Computed values

When the fcc Ir(111) junction with an H areal density of 3.5 × 10¹⁸ m⁻² between the two Ir leads (layers listed bottom to top, parallel close-packed rows, the two electrodes aligned) is calculated with PBEsol + Landauer transport (remark: the same calculation in r2SCAN missed its lab check on sharp joins of pure metals; an idealized interface), the specific resistance is 0.154 fΩ m², the mean electron reflection probability is 22.6 % and the Landauer conductance per area is 1.468 ×10¹⁵ S/m². When the Σ85 (760)[001] symmetric tilt grain boundary in fcc Rh is calculated with PBEsol + Landauer transport (remark: the same calculation in r2SCAN missed its lab check; a lower structure may exist; may depend on the cell's size), the specific resistance is 0.116 fΩ m², the mean electron reflection probability is 21.2 % and the Landauer conductance per area is 1.819 ×10¹⁵ S/m². We ran LDA + Landauer transport on the B20 CoSi(001) / 7 atomic planes of N-terminated rock-salt TaN(111) / B20 CoSi(001) junction (bottom layer first, near-coincidence cell with 5, 12 and 5 surface unit cells, strain no more than 2.7%, twist angles between neighbouring crystals' close-packed directions θ1 = 7°, θ2 = 7°) (remark: the same calculation in r2SCAN missed its lab check on sharp joins of pure metals; an idealized interface; a layer is distorted or partly rebuilt; sensitive to the cell, as the crystal has few channels; its magnetic state is unsure) and found that its specific resistance is 72.9 fΩ m², its mean electron reflection probability is 85.7 % and its Landauer conductance per area is 0.01176 ×10¹⁵ S/m². We ran r2SCAN + Landauer transport on the fcc Ir(111) / about 10 Å of melt-quenched Ti3SiN4 / fcc Ir(111) junction (the lowest in energy of 3 small samples, listed from the bottom up, close-packed rows parallel, the two leads aligned) (remark: this method missed its lab check on sharp joins of pure metals; a learned potential made the glass; the film has at least partly crystallized) and found that its specific resistance is 12.8 fΩ m², its mean electron reflection probability is 96.1 % and its Landauer conductance per area is 0.07483 ×10¹⁵ S/m². When the NiAl grain boundary (CsCl prototype, asymmetric tilt, rotation axis [110], rotation angle 12.7°, GB planes (-6 6 7)/(-7 7 5)) is calculated with r2SCAN + Landauer transport (remark: this method missed its lab check on pure metals' clean boundaries; a form of nearly equal energy has another resistance), the specific resistance is 0.376 fΩ m², the mean electron reflection probability is 28.8 % and the Landauer conductance per area is 0.7650 ×10¹⁵ S/m². We ran LDA + Landauer transport on the Σ9 (221) twin boundary in B20 CoSi (remark: the same calculation in r2SCAN missed its lab check on pure metals' clean boundaries; sensitive to the cell, as the crystal has few channels; its magnetic state is unsure) and found that its specific resistance is 25.8 fΩ m², its mean electron reflection probability is 67.2 % and its Landauer conductance per area is 0.02609 ×10¹⁵ S/m². When the Σ89 (994)[1-10] symmetric tilt grain boundary in bcc Ta is calculated with r2SCAN + Landauer transport (remark: this method missed its lab check; may depend on the cell's size), the specific resistance is 1.04 fΩ m², the mean electron reflection probability is 64.1 % and the Landauer conductance per area is 0.6165 ×10¹⁵ S/m². We ran r2SCAN + Landauer transport on the Σ59 (553)[1-10] symmetric tilt grain boundary in rock-salt TiN (remark: this method missed its lab check on pure metals' clean boundaries; may not be converged) and found that its specific resistance is 1.15 fΩ m², its mean electron reflection probability is 60.0 % and its Landauer conductance per area is 0.5224 ×10¹⁵ S/m².